Computed values

Formula; System; Method; Remark; Zn 2p core-level shift (CLS) from the mean Zn binding energy in the pristine film [eV]
amorphous phase of InGaZnO₄ (270 K/ps quench); "Zn atom (neighbours O at 1.91, 1.96, 1.99 and 2.03 Å; nearest metal Zn at 3.05 Å), no defects, quench #6"; r2SCAN ΔSCF; "not checked against measurements; a learned potential made the glass"; -0.53